DFT-r2SCAN run on MoCrRb₂N₄ in #146 finished: largest spin moment within a sphere = 1.20 μB
DFT-r2SCAN run on CaIr(BO3)2 in R-3 finished: largest spin moment within a sphere = 0.48 μB